Simulation summary

[harmonic phonons (r2SCAN+U+rVV10, with PBEsol+U's Born charges)] KNiCrF6 (P-31c), element: Ni: root-mean-square displacement of Ni along one axis at 0 K by r2SCAN+U = 0.0444 Å, root-mean-square displacement of Ni along one axis at 298 K by r2SCAN+U = 0.104 Å